K2WCl4F2 (C2/m) by r2SCAN+U+rVV10 → electron effective mass 23.00 m_e